Compound	Space group	Theory	Result
Mn5As	Cmmm	r2SCAN	plasma energy ħω_p 3.36 eV; r.m.s. Fermi speed 3.36 ×10⁵ m/s; resistivity–mean free path product (ρλ) 15.5 ×10⁻¹⁶ Ω m²; lowest free-carrier plasma energy 2.26 eV; highest plasma frequency ωp in any direction 3.83 eV; resistivity–mean free path product along the best axis 12.3 ×10⁻¹⁶ Ω m²
MnRuPtAl	F-43m	r2SCAN	plasma energy ħω_p 3.21 eV; r.m.s. Fermi speed 4.18 ×10⁵ m/s; resistivity–mean free path product (ρλ) 20.6 ×10⁻¹⁶ Ω m²
La4Y3MgTe8	R-3m, No. 166	r2SCAN+rVV10	plasma energy ħω_p 3.63 eV; r.m.s. Fermi speed 5.03 ×10⁵ m/s; resistivity–mean free path product (ρλ) 20.5 ×10⁻¹⁶ Ω m²; lowest free-carrier plasma energy 3.54 eV; highest plasma frequency ωp in any direction 3.80 eV; resistivity–mean free path product along the best axis 18.9 ×10⁻¹⁶ Ω m²
YPdCuGa2	I-4m2	r2SCAN	plasma energy ħω_p 5.81 eV; r.m.s. Fermi speed 6.30 ×10⁵ m/s; resistivity–mean free path product (ρλ) 9.95 ×10⁻¹⁶ Ω m²; lowest free-carrier plasma energy 5.75 eV; highest plasma frequency ωp in any direction 5.83 eV; resistivity–mean free path product along the best axis 9.43 ×10⁻¹⁶ Ω m²
RhPtSn2	P-3m1, No. 164	r2SCAN	plasma energy ħω_p 7.11 eV; r.m.s. Fermi speed 9.97 ×10⁵ m/s; resistivity–mean free path product (ρλ) 9.86 ×10⁻¹⁶ Ω m²; lowest free-carrier plasma energy 5.34 eV; highest plasma frequency ωp in any direction 7.85 eV; resistivity–mean free path product along the best axis 8.21 ×10⁻¹⁶ Ω m²
CaZrIr	P4/nmm, No. 129	r2SCAN	plasma energy ħω_p 3.26 eV; r.m.s. Fermi speed 2.86 ×10⁵ m/s; resistivity–mean free path product (ρλ) 14.7 ×10⁻¹⁶ Ω m²; lowest free-carrier plasma energy 1.95 eV; highest plasma frequency ωp in any direction 3.75 eV; resistivity–mean free path product along the best axis 11.2 ×10⁻¹⁶ Ω m²
La6Mg23Bi	Fm-3m, No. 225	r2SCAN	plasma energy ħω_p 1.91 eV; r.m.s. Fermi speed 2.36 ×10⁵ m/s; resistivity–mean free path product (ρλ) 36.5 ×10⁻¹⁶ Ω m²
Ag2Ga3	Fdd2	r2SCAN	plasma energy ħω_p 6.03 eV; r.m.s. Fermi speed 9.34 ×10⁵ m/s; resistivity–mean free path product (ρλ) 13.3 ×10⁻¹⁶ Ω m²; lowest free-carrier plasma energy 5.87 eV; highest plasma frequency ωp in any direction 6.29 eV; resistivity–mean free path product along the best axis 12.5 ×10⁻¹⁶ Ω m²
Nb6CrRu	I4/mmm, No. 139	r2SCAN	plasma energy ħω_p 6.23 eV; r.m.s. Fermi speed 6.33 ×10⁵ m/s; resistivity–mean free path product (ρλ) 8.50 ×10⁻¹⁶ Ω m²; lowest free-carrier plasma energy 4.67 eV; highest plasma frequency ωp in any direction 6.87 eV; resistivity–mean free path product along the best axis 7.05 ×10⁻¹⁶ Ω m²
Mg3Pd4Ga2	P-3m1, No. 164	r2SCAN	plasma energy ħω_p 6.43 eV; r.m.s. Fermi speed 8.25 ×10⁵ m/s; resistivity–mean free path product (ρλ) 10.2 ×10⁻¹⁶ Ω m²; lowest free-carrier plasma energy 5.34 eV; highest plasma frequency ωp in any direction 6.91 eV; resistivity–mean free path product along the best axis 9.04 ×10⁻¹⁶ Ω m²
MoMn2GaN	P4/mmm	r2SCAN	plasma energy ħω_p 2.51 eV; r.m.s. Fermi speed 3.15 ×10⁵ m/s; resistivity–mean free path product (ρλ) 26.4 ×10⁻¹⁶ Ω m²; lowest free-carrier plasma energy 2.18 eV; highest plasma frequency ωp in any direction 2.66 eV; resistivity–mean free path product along the best axis 23.9 ×10⁻¹⁶ Ω m²
YZr5N4	C2/m	r2SCAN	plasma energy ħω_p 3.04 eV; r.m.s. Fermi speed 3.80 ×10⁵ m/s; resistivity–mean free path product (ρλ) 21.6 ×10⁻¹⁶ Ω m²; lowest free-carrier plasma energy 2.10 eV; highest plasma frequency ωp in any direction 4.06 eV; resistivity–mean free path product along the best axis 12.6 ×10⁻¹⁶ Ω m²
La3Mg	Pm-3m	r2SCAN	plasma energy ħω_p 4.00 eV; r.m.s. Fermi speed 4.38 ×10⁵ m/s; resistivity–mean free path product (ρλ) 14.0 ×10⁻¹⁶ Ω m²
Sc2HfCu4Ge4	Immm, No. 71	r2SCAN	plasma energy ħω_p 3.29 eV; r.m.s. Fermi speed 4.93 ×10⁵ m/s; resistivity–mean free path product (ρλ) 25.4 ×10⁻¹⁶ Ω m²; lowest free-carrier plasma energy 2.51 eV; highest plasma frequency ωp in any direction 3.68 eV; resistivity–mean free path product along the best axis 21.1 ×10⁻¹⁶ Ω m²
Ti3GaH	Pm-3m	r2SCAN	plasma energy ħω_p 2.67 eV; r.m.s. Fermi speed 2.15 ×10⁵ m/s; resistivity–mean free path product (ρλ) 16.4 ×10⁻¹⁶ Ω m²
VFe4Pd	F-43m, No. 216	r2SCAN	plasma energy ħω_p 3.63 eV; r.m.s. Fermi speed 3.54 ×10⁵ m/s; resistivity–mean free path product (ρλ) 15.4 ×10⁻¹⁶ Ω m²; transport spin polarisation 34 %
TiTaCo	Fmmm	r2SCAN	plasma energy ħω_p 2.79 eV; r.m.s. Fermi speed 2.32 ×10⁵ m/s; resistivity–mean free path product (ρλ) 15.9 ×10⁻¹⁶ Ω m²; lowest free-carrier plasma energy 2.66 eV; highest plasma frequency ωp in any direction 2.88 eV; resistivity–mean free path product along the best axis 15.0 ×10⁻¹⁶ Ω m²
Ag3HfTe4	P-43m, No. 215	r2SCAN+rVV10	plasma energy ħω_p 2.18 eV; r.m.s. Fermi speed 2.40 ×10⁵ m/s; resistivity–mean free path product (ρλ) 26.4 ×10⁻¹⁶ Ω m²
ZrNbAl2	Pnma, No. 62	r2SCAN	plasma energy ħω_p 3.02 eV; r.m.s. Fermi speed 3.85 ×10⁵ m/s; resistivity–mean free path product (ρλ) 21.6 ×10⁻¹⁶ Ω m²; lowest free-carrier plasma energy 2.22 eV; highest plasma frequency ωp in any direction 3.97 eV; resistivity–mean free path product along the best axis 12.7 ×10⁻¹⁶ Ω m²
Sr2Mg6Sn3	P-62m, No. 189	r2SCAN	plasma energy ħω_p 2.38 eV; r.m.s. Fermi speed 4.69 ×10⁵ m/s; resistivity–mean free path product (ρλ) 43.1 ×10⁻¹⁶ Ω m²; lowest free-carrier plasma energy 1.74 eV; highest plasma frequency ωp in any direction 3.30 eV; resistivity–mean free path product along the best axis 23.8 ×10⁻¹⁶ Ω m²
NbFe4Cu	F-43m, No. 216	r2SCAN	plasma energy ħω_p 3.31 eV; r.m.s. Fermi speed 2.20 ×10⁵ m/s; resistivity–mean free path product (ρλ) 12.0 ×10⁻¹⁶ Ω m²; transport spin polarisation 6 %
LaZn12	I4/mmm	r2SCAN	plasma energy ħω_p 5.46 eV; r.m.s. Fermi speed 9.49 ×10⁵ m/s; resistivity–mean free path product (ρλ) 16.7 ×10⁻¹⁶ Ω m²; lowest free-carrier plasma energy 4.79 eV; highest plasma frequency ωp in any direction 6.61 eV; resistivity–mean free path product along the best axis 11.6 ×10⁻¹⁶ Ω m²
CaPt2Ga2	P4/nmm, No. 129	r2SCAN	plasma energy ħω_p 4.14 eV; r.m.s. Fermi speed 5.36 ×10⁵ m/s; resistivity–mean free path product (ρλ) 16.2 ×10⁻¹⁶ Ω m²; lowest free-carrier plasma energy 3.33 eV; highest plasma frequency ωp in any direction 4.49 eV; resistivity–mean free path product along the best axis 13.6 ×10⁻¹⁶ Ω m²
YMgCu2Ga2	P-3m1, No. 164	r2SCAN	plasma energy ħω_p 5.68 eV; r.m.s. Fermi speed 6.82 ×10⁵ m/s; resistivity–mean free path product (ρλ) 10.8 ×10⁻¹⁶ Ω m²; lowest free-carrier plasma energy 4.73 eV; highest plasma frequency ωp in any direction 6.09 eV; resistivity–mean free path product along the best axis 9.64 ×10⁻¹⁶ Ω m²
G-phase Mg6Ni16Si7	-	r2SCAN	plasma energy ħω_p 2.37 eV; r.m.s. Fermi speed 2.06 ×10⁵ m/s; resistivity–mean free path product (ρλ) 20.9 ×10⁻¹⁶ Ω m²
LaRhSbO	P4/nmm, No. 129	r2SCAN	plasma energy ħω_p 3.00 eV; r.m.s. Fermi speed 3.74 ×10⁵ m/s; resistivity–mean free path product (ρλ) 23.0 ×10⁻¹⁶ Ω m²; lowest free-carrier plasma energy 0.39 eV; highest plasma frequency ωp in any direction 3.67 eV; resistivity–mean free path product along the best axis 15.4 ×10⁻¹⁶ Ω m²
Sc8Fe2Ga	C2/m	r2SCAN	plasma energy ħω_p 1.31 eV; r.m.s. Fermi speed 1.59 ×10⁵ m/s; resistivity–mean free path product (ρλ) 49.6 ×10⁻¹⁶ Ω m²; lowest free-carrier plasma energy 1.19 eV; highest plasma frequency ωp in any direction 1.43 eV; resistivity–mean free path product along the best axis 45.3 ×10⁻¹⁶ Ω m²
Fe3Rh4Sn	P4/mmm	r2SCAN	plasma energy ħω_p 3.25 eV; r.m.s. Fermi speed 4.02 ×10⁵ m/s; resistivity–mean free path product (ρλ) 20.1 ×10⁻¹⁶ Ω m²; lowest free-carrier plasma energy 2.31 eV; highest plasma frequency ωp in any direction 4.59 eV; resistivity–mean free path product along the best axis 10.3 ×10⁻¹⁶ Ω m²
Zn2Al2Sn	I4/mmm, No. 139	r2SCAN	plasma energy ħω_p 8.71 eV; r.m.s. Fermi speed 12.1 ×10⁵ m/s; resistivity–mean free path product (ρλ) 8.30 ×10⁻¹⁶ Ω m²; lowest free-carrier plasma energy 7.59 eV; highest plasma frequency ωp in any direction 9.22 eV; resistivity–mean free path product along the best axis 7.66 ×10⁻¹⁶ Ω m²
Ag3Au2Zn3	Pmmm, No. 47	r2SCAN	plasma energy ħω_p 8.38 eV; r.m.s. Fermi speed 12.9 ×10⁵ m/s; resistivity–mean free path product (ρλ) 9.29 ×10⁻¹⁶ Ω m²; lowest free-carrier plasma energy 8.32 eV; highest plasma frequency ωp in any direction 8.44 eV; resistivity–mean free path product along the best axis 8.95 ×10⁻¹⁶ Ω m²
SrPd4Al8	I4/mmm, No. 139	r2SCAN	plasma energy ħω_p 4.49 eV; r.m.s. Fermi speed 7.39 ×10⁵ m/s; resistivity–mean free path product (ρλ) 18.9 ×10⁻¹⁶ Ω m²; lowest free-carrier plasma energy 3.84 eV; highest plasma frequency ωp in any direction 4.78 eV; resistivity–mean free path product along the best axis 17.2 ×10⁻¹⁶ Ω m²
Mn6FeSnN2	P4/mmm, No. 123	r2SCAN	plasma energy ħω_p 3.09 eV; r.m.s. Fermi speed 3.71 ×10⁵ m/s; resistivity–mean free path product (ρλ) 21.4 ×10⁻¹⁶ Ω m²; lowest free-carrier plasma energy 2.98 eV; highest plasma frequency ωp in any direction 3.15 eV; resistivity–mean free path product along the best axis 20.6 ×10⁻¹⁶ Ω m²